{"compound": "the reaction cyclo[C(CCH)CCHCHCHCH]* → cyclo[C(C)CCHCHCHCH]* + CH* on Ru(10-15)", "method": "RPBE//rev-vdW-DF2", "remark": "not checked against measurements", "ΔE of reaction with adsorbates at infinite separation [eV]": -0.30}